Computed values

Q: What does r²SCAN give for Si-site Mn impurity at the 30-degree Shockley partial dislocation in cubic Si in Fd-3m (Burgers vector 1/6⟨112⟩, line along ⟨110⟩, glide plane (111), core structure: glide set, with its core atoms paired along the line, one defect per 15.4 Å of line) (remark: this method missed its lab check)?
A: The binding energy to the dislocation (positive if they attract, Fermi level 0.14 eV above the valence band) is 0.87 eV and the binding energy to the dislocation (positive if they attract, Fermi level 0.73 eV above the valence band) is 1.06 eV.